| compound | system | method | remark | log10(A / s⁻¹) for the reaction from the adsorbed state at 250 °C | log10 of the forward rate constant from the adsorbed state (s⁻¹) at 250 °C |
|---|---|---|---|---|---|
| non-crystalline HfO₂ with 6.7 surface OH groups per square nanometer | reaction O-H* + Hf(NEtMe)4 → O-Hf(NEtMe)3* + HNEtMe (Hf(NEtMe)4 = tetrakis(ethylmethylamido)hafnium), 1.19 nm² periodic slab, gas held at 10 Pa | transition-state theory on r2SCAN+rVV10 | this method missed its lab check on sticking probabilities; an upper limit; crowded by its periodic images; includes a rearrangement of the surface; one patch of a glass that a learned potential made | 12.3 | 12.6 |